Simulation summary

IrSi (space group Pnma), N trapped at a vacancy of Ir, N next to 3 Si and 1 Ir, including the vacancy's formation, N taken from NH3 with release of H2, removed Ir referred to the pure element | RPBE on rescaled r²SCAN geometries (remark: not checked against measurements) | E_sol (no ZPE) 3.00 eV | solution energy including r2SCAN zero-point energy 2.61 eV
single interstitial Li atom in a-La2Si2O7, charge +1, Fermi level at mid-gap, mean over cells' lowest sites | r²SCAN (remark: not checked against measurements; a learned potential made the glass; the glass settled further in some cells) | solution energy relative to bulk Li -2.46 eV | dissolution energy with respect to a free Li atom -4.03 eV